| compound | system | functional | remark | E_a relative to separately adsorbed reactants [eV] |
|---|---|---|---|---|
| reaction NH* + O* → OH* + N* on Si-terminated CoSi2(111) precovered with 9.9 N per nm² | 1.12 nm² cell | optB88-vdW//rev-vdW-DF2 | the same calculation in rev-vdW-DF2 missed its lab check on clean surfaces' barriers; the surface itself rearranges; the layer rearranges into a higher form than its reference, and a lower one may exist; an adsorbed state may be short-lived; the program warned about an electronic state; may include a further rebuilding of the surface; a lower minimum lies just before the saddle | 0.00 |
| surface reaction CHC(O)CC(O)O* + O* ⟶ CC(O)CC(O)O* + OH* on the Ir(100) slab | - | optB88-vdW//rev-vdW-DF2 | the same calculation in rev-vdW-DF2 missed its lab check; a lower minimum lies just before the saddle | 0.76 |